When Co3Pt2Si10 (I4/mmm, tetragonal) is calculated with SCAN (remark: doubtful: it includes the strain energy of another functional's geometry), the formation energy from the elements is -0.51 eV per atom. We ran r2SCAN+rVV10 on Ti3VC2N2 (Cm) (remark: doubtful: it includes the strain energy of another functional's geometry) and found that its formation energy from the elements is -1.43 eV per atom. We ran DFT-r2SCAN on ZB InP and found that its formation energy from the elements is -0.38 eV per atom. In experiments on it, the formation enthalpy is -22 kcal/mol (sphalerite, 298 K). When Ta2Nb2AsN3 (C2) is calculated with DFT (LDA), the formation energy from the elements is -0.94 eV per atom. We ran PBEsol+D3(BJ) on PbHgSeTe (R3m, rhombohedral) (remark: doubtful: it includes the strain energy of another functional's geometry) and found that its formation energy from the elements is -0.08 eV per atom. When InB2As3 (Fmm2, orthorhombic) is calculated with rev-vdW-DF2, the formation energy from the elements is 0.47 eV per atom. We ran DFT-PBE on rutile HfO2 (P42/mnm) and found that its formation energy from the elements is -3.46 eV per atom. In experiments on HfO2 (phase not stated), the formation enthalpy is -271.5 kcal/mol (298 K). When PtGeSTe (R3m, rhombohedral) is calculated with DFT-PBEsol, the formation energy from the elements is -0.10 eV per atom.